According to r²SCAN, TaV₆Zr (space group Amm2) (with the lattice vectors of ZrTaNb₆) (remark: doubtful: a control may not isolate what it is meant to, or may not be quite as described) has a density of states N(E) averaged over approximately EF ± 0.2 eV of 1.389 states/eV per atom.